First-principles data

r²SCAN+U gives Ce2NCl2F in Ibam an electron effective mass me* along the a direction of 0.95 m_0, an electron effective mass along c of 0.96 m_0 and an electron effective mass along [010] of 6.5 m_0.
r2SCAN predicts that TiZnY2O6 in P21/c has an electron effective mass along [010] of 1.2 m_0, an electron effective mass along a direction 19° from [001] of 2.6 m_0 and an electron effective mass at 19° from the normal to the bc plane of 4.4 m_0.
r2SCAN predicts that CdMnPoO6 in P-31c has a mn* parallel to the (001) plane of 0.48 m_0 and an electron effective mass along c of 0.91 m_0.
r2SCAN gives RbHB2P2O9 in P21/c an electron effective mass along [010] of 0.54 m_0, a me* (9° from [101]) of 0.55 m_0 and an electron effective mass at 24° from the a axis of 0.58 m_0.
r2SCAN predicts that Li4Y3USe8 in R-3m has a mn* parallel to the (001) plane of 0.46 m_0 and an electron effective mass along c of 0.62 m_0.
r2SCAN predicts that MgBe2TeO6 in C2/c has an electron effective mass at 9° from the normal to the bc plane of 0.47 m_0, an electron effective mass along [010] of 0.51 m_0 and an electron effective mass along a direction 9° from [001] of 0.63 m_0.
r²SCAN+U predicts that Ca2CoHfO6 in P21/c has a conduction-band effective mass at 6° from the normal to the (001) plane of 1.2 m_0, an electron effective mass at 6° from the a axis of 4.7 m_0 and an electron effective mass along [010] of 11 m_0.
r²SCAN+rVV10 predicts that stannite Cu2HgSiTe4 in I-42m has a mn* parallel to the (001) plane of 0.13 m_0 and an electron effective mass along c of 0.26 m_0.
r²SCAN+U gives Mo3NaO8 in C2/m an electron effective mass along [010] of 1.1 m_0, an electron effective mass at 3° from the normal to the bc plane of 2.2 m_0 and an electron effective mass along a direction 3° from [001] of 10 m_0.
r2SCAN gives AuGeP2O8 in C2/m a me* (21° from [101]) of 3.1 m_0, a me* (14° from [10−1]) of 5.0 m_0 and an electron effective mass along [010] of 7.5 m_0.
r2SCAN predicts that Lu(CO3)(OH) in P212121 has an electron effective mass along [010] of 4.2 m_0, an electron effective mass along c of 5.3 m_0 and an electron effective mass me* along the a direction of 5.5 m_0.
r2SCAN gives AgCrSe2 in P-3m1 a mn* parallel to the (001) plane of 0.29 m_0 and an electron effective mass along c of 0.45 m_0.
r²SCAN+rVV10 gives C16H13N3O5 in P21 an electron effective mass along [010] of 5.3 m_0 and an electron effective mass me* along the a direction of 32 m_0.
r²SCAN+rVV10 predicts that PuPa2K3Se6 in C2/m has an electron effective mass me* along the a direction of 4.6 m_0 and an electron effective mass along [010] of 4.7 m_0.
r²SCAN+rVV10 gives HoPSe2S2 in P-1 a me* (15° from [110]) of 0.65 m_0, a me* (20° from [1−1−1]) of 0.82 m_0 and an electron effective mass along a direction 22° from [001] of 2.1 m_0.
r²SCAN+rVV10 gives BiBaSe3 in C2/m an electron effective mass along [010] of 0.066 m_0, an electron effective mass at 4° from the normal to the bc plane of 1.7 m_0 and an electron effective mass along a direction 4° from [001] of 3.2 m_0.
r2SCAN predicts that MgK2B4N4H20 in I41/a has a mn* parallel to the (001) plane of 1.3 m_0 and an electron effective mass along c of 0.81 m_0.
r2SCAN predicts that K2PdN4O12 in P21/c has an electron effective mass me* along the a direction of 35 m_0.
r²SCAN+U+rVV10 gives MnCa5Cl12 in C2/m an electron effective mass along [010] of 2.6 m_0, an electron effective mass me* along the a direction of 2.6 m_0 and an effective mass of electrons along the ab-plane normal of 50 m_0.
r²SCAN+rVV10 gives C14H16O3S in P-1 an electron effective mass me* along the a direction of 2.5 m_0.
r²SCAN+rVV10 gives CuLi4At5 in R3m a mn* parallel to the (001) plane of 0.17 m_0 and an electron effective mass along c of 0.74 m_0.
r²SCAN+rVV10 predicts that CaBa3S4 in P4/mmm has a mn* parallel to the (001) plane of 0.35 m_0 and an electron effective mass along c of 1.6 m_0.
r²SCAN+rVV10 gives C13H15BrO3 in P21 an electron effective mass along [010] of 1.5 m_0.
r²SCAN+rVV10 predicts that Tl2GeSe2S in C2/m has an electron effective mass along a direction 7° from [001] of 0.28 m_0, an electron effective mass at 7° from the normal to the bc plane of 0.84 m_0 and an electron effective mass along [010] of 0.92 m_0.